1. PbGaAlBr6 (space group R3, #146), +1% uniaxial strain along [11-20]: rev-vdW-DF2 hole effective mass (harmonic mean over directions) 1.213 mₑ, strain energy 0.093 meV atom⁻¹, uniaxial stress σ (positive in tension) 0.141 GPa
2. Zn2Pb3S2Te3 (space group Imm2, #44): PBEsol D_calc 6.037 g/cm3, mean NN distance 2.693 angstrom, lattice parameter a 4.359 angstrom, b-axis lattice constant 4.365 angstrom, c-axis lattice parameter 34.67 angstrom, mean distance d_avg of the 4 nearest atoms from the Pb site 2.998 angstrom
3. PtRbCsC2 (space group P3m1, #156): MACE-MPA-0 (machine-learned potential) incompressibility 37 GPa
4. In4AlP2Sb3 (space group C2): PET-OMat-S (machine-learned potential) (remark: without LO-TO splitting) top zone-centre optical mode 254 1/cm
5. HfBaAs2O8 (space group C2/m, #12): MACE-MPA-0 (machine-learned potential) incompressibility 52 GPa
6. TaLi2O3 (space group C2/m, #12), C2/m order: HSE06 (remark: doubtful: it includes the strain energy of another functional's geometry) enthalpy of formation -2.48 eV per atom
7. CdHg3STe3 (space group Amm2): vdW-DF-cx enthalpy of formation -0.20 eV per atom
8. rock-salt TiC (space group Fm-3m), -1% uniaxial strain along [110]: MEAM (force field) strain energy 1.238 meV atom⁻¹, uniaxial stress σ (positive in tension) -3.697 GPa